DFT results

crystal & space group & system & observed & method & result \\
\hline
Hf4CN2 & I-4m2 & Zr substituting for Hf (4-fold site), 1 in 20 & - & DFT (r2SCAN) & a 4.549 angstrom; lattice parameter c 9.196 angstrom; mean dopant–neighbour distance over the 4 closest atoms 2.327 angstrom; relative change in volume per atom 0.267 % \\
Ge7Si3 & R3m & Al substituting for Si (site 2 of 3), 1 in 12 & - & DFT (PBE) & a 4.015 angstrom; lattice parameter c 49.30 angstrom; mean dopant–neighbour distance over the 4 closest atoms 2.477 angstrom; relative change in volume per atom 0.566 % \\
ordered PbSe$_{0.5}$Te$_{0.5}$ & R$\bar{3}$m & - & - & DFT (PBE) & a 4.515 angstrom; lattice parameter c 22.12 angstrom; ρ 7.923 g/cc; average nearest-neighbor distance 3.160 angstrom; shortest interatomic contact 3.126 angstrom \\
TaNbO$_5$ & Pm & chlorine on the oxygen site (site 2 of 5), 10% Cl & - & DFT (PBEsol) & a 3.816 angstrom; lattice parameter b 3.960 angstrom; lattice parameter c 6.893 angstrom; mean dopant–neighbour distance over the 2 closest atoms 2.417 angstrom; relative change in volume per atom 1.725 % \\
BaMg$_2$P$_2$ & P$\bar{3}$m1 & copper on the magnesium site, 1 in 12 & - & DFT (r2SCAN) & a 4.329 angstrom; lattice parameter c 7.602 angstrom; mean dopant–neighbour distance over the 4 closest atoms 2.536 angstrom; relative change in volume per atom -1.456 % \\
Ge$_3$N$_4$ & I$\bar{4}$3d & - & - & DFT (r2SCAN) & a 6.806 angstrom \\
HfSiO$_4$ & I4$_1$/amd & - & a = 6.572, c = 5.963 Å (zircon), density 7 g/cm³ (hafnon, zircon type) & DFT (PBEsol) & a 6.600 angstrom; lattice parameter c 5.981 angstrom; ρ 6.897 g/cc; average nearest-neighbor distance 1.719 angstrom; mean interatomic distance between hafnium and its 8 nearest neighbouring atoms 2.186 angstrom \\
Ru$_2$RhCoAl$_4$ & P4/mmm & molybdenum on the ruthenium site, 12.5% Mo & - & DFT (PBE) & a 5.941 angstrom; lattice parameter c 2.997 angstrom; mean dopant–neighbour distance over the 8 closest atoms 2.657 angstrom; relative change in volume per atom 1.136 % \\
ZrSnS4 & I-4m2 & - & - & DFT (r2SCAN) & a 5.009 angstrom; lattice parameter c 12.39 angstrom; ρ 3.612 g/cc; average nearest-neighbor distance 2.531 angstrom; mean interatomic distance between zirconium and its 6 nearest neighbouring atoms 2.561 angstrom \\
Zr & Fm$\bar{3}$m & - & - & DFT (PBEsol) & a 4.464 angstrom \\
rock-salt SnS & Fm-3m & - & a = 5.8 Å (NaCl type, 298 K); SnS (orthorhombic, Pnma): density 5.22 g/cm³ (298 K) & DFT (PBEsol) & a 5.738 angstrom; ρ 5.301 g/cc; average nearest-neighbor distance 2.869 angstrom; mean interatomic distance between sulfur and its 6 nearest neighbouring atoms 2.869 angstrom \\
TiTaMo$_2$Si$_8$ & C222 & gallium on the silicon site (next to 3 Mo, 5 Si, 1 Ta and 1 Ti), 12.5% Ga & - & DFT (r2SCAN) & a 8.313 angstrom; lattice parameter b 8.588 angstrom; lattice parameter c 4.716 angstrom; mean dopant–neighbour distance over the 10 closest atoms 2.677 angstrom; relative change in volume per atom 1.178 % \\
InPbTe$_2$ & P4/mmm & - & - & DFT (PBEsol) & a 4.456 angstrom; lattice parameter c 6.306 angstrom; ρ 7.655 g/cc; average nearest-neighbor distance 3.151 angstrom; shortest interatomic contact 3.151 angstrom \\
LiScTe4 & P21/c & Bi substituting for Te (next to 1 Li, 2 Sc and 1 Te), 1 in 16 & - & DFT (PBEsol) & a 6.908 angstrom; lattice parameter b 6.985 angstrom; lattice parameter c 6.977 angstrom; mean dopant–neighbour distance over the 4 closest atoms 2.970 angstrom; relative change in volume per atom 0.473 % \\
ζ-Nb$_4$C$_3$ & - & - & a = 3.14, c = 30.1 Å (laitakarite type) & DFT (PBEsol) & a 3.121 angstrom; lattice parameter c 30.41 angstrom; ρ 7.918 g/cc; average nearest-neighbor distance 2.180 angstrom; shortest interatomic contact 2.148 angstrom \\
Cd4SSeTe2 & Pm & Cl substituting for S, 1 in 4 & - & DFT (PBEsol) & a 7.189 angstrom; lattice parameter b 4.452 angstrom; lattice parameter c 7.701 angstrom; mean dopant–neighbour distance over the 4 closest atoms 2.871 angstrom; relative change in volume per atom 2.308 % \\